Calculated properties

| compound | symmetry | functional | calculated band gap [eV] | expt. |
|---|---|---|---|---|
| orthorhombic KMgVF6 | Imma | r²SCAN+U | 1.9 | - |
| orthorhombic RbPdPu2S4 | Cmcm | DFT-HSE06 | 0.0 | - |
| Ba2SbTeSe5 | Cmc21 | DFT-HSE06 | 0.0 | - |
| cubic MgTiNiZn | F-43m | DFT-r2SCAN | 0.0 | - |
| monoclinic CsCr5Se8 | C2/m | DFT-HSE06 | 0.9 | - |
| rhombohedral Sr4IrO6 | R-3c | DFT-HSE06 | 1.4 | - |
| tetragonal CoPtSbO6 | P42nm | DFT-HSE06 | 2.2 | - |
| tetragonal LaRhSb | I41md | r²SCAN+rVV10 | 0.0 | LaRhSb (Pnma): band gap = 0 eV (a metal, no gap) |
| LiTlNpBr5 | C2/c | DFT-HSE06 | 3.5 | - |
| cubic V6GaP | Pm-3 | DFT-r2SCAN | 0.0 | - |
| rhombohedral NaRhSeS | R3m | DFT-HSE06 | 1.8 | - |
| orthorhombic BaCo2S3 | Cmcm | DFT-HSE06 | 1.9 | - |
| orthorhombic Ca5AsN5 | Pbcm | DFT-HSE06 | 2.9 | - |
| monoclinic Tl3Bi2NpS6 | C2/m | DFT-HSE06 | 1.2 | - |
| trigonal BaMgSbH | P3m1 | DFT-HSE06 | 2.3 | - |
| tetragonal La2Co4GaGe3 | P-4m2 | DFT-r2SCAN | 0.0 | - |